r2SCAN predicts that half-Heusler BiCuMg has a shear modulus μ of 34 GPa and a Young modulus of 87 GPa.
r2SCAN+rVV10 gives tetragonal Ag3PdLi (I4mm, #107) an atomic volume of 15.4 Å³/atom.
r2SCAN+U predicts that Ba2GdCu2CoO7 (Pmmm) has an atomic volume of 13.5 Å³/atom.
r2SCAN predicts that La8Pt17Sb14 (I4cm) has a calculated density of 11.67 g/cm^3, a signed distance to the hull of all other phases (positive above) of 7 meV/atom, a cohesion energy of 5.20 eV/atom and a density of states at the Fermi level of 0.35 per eV per atom.
the Bethe-Salpeter equation (on r2SCAN's bands) gives tetragonal ZrSiO4 (I41/amd, #141) a BSE binding energy of the lowest singlet exciton of 1.082 eV, an energy of the first non-dark singlet exciton relative to the lowest singlet of 0.000 meV and a singlet–triplet exchange splitting of the lowest exciton of 105.5 meV.
r2SCAN predicts that MoSi2-type Al2Fe (I4/mmm, #139) (spin-unpolarized) has a calculated density of 4.88 g/cm^3 and a cohesion energy of 4.20 eV/atom.
r2SCAN predicts that a nitrogen interstitial defect in monoclinic Ga4SrO7 (C2/c, #15) has a change in total magnetization of the cell upon insertion of one N atom of 1 Bohr magnetons.
r2SCAN gives GaMn2C MAX phase a B0 of 165 GPa.
r2SCAN+rVV10 predicts that the (1 1 -1) face of monoclinic MoZrO4 (P2/c, #13) has a work function Φ of 4.19 eV.
r2SCAN predicts that rhombohedral Co6Nb5Ta2 (R-3m, #166) has a calculated density of 10.51 g/cm^3, a signed distance to the hull of all other phases (positive above) of 48 meV/atom, a cohesion energy of 5.98 eV/atom and a density of states at the Fermi level of 0.90 per eV per atom.
r2SCANh gives monoclinic SnAg8Ge3Se4S8 (Cm, #8) a magnetic moment per atom of 0.00 μ_B/atom.
r2SCAN+U gives triclinic V4Bi6CaO20 (P-1, #2) a magnetic moment per atom of 0.00 μ_B/atom.